Simulation summary

Si replacing N (Si_N) (site 6 of 8) in N2ScY [Pmm2] (sublattice concentration 1/16) was studied in MACE-MPA-0+D3(BJ) (machine-learned potential), where its substitution energy equals 5.89 eV.

Fe replacing Cr (Fe_Cr) in CrTi [P6_3/mmc] (sublattice concentration 1/18) was studied in PBEsol, where its substitution energy equals -0.91 eV.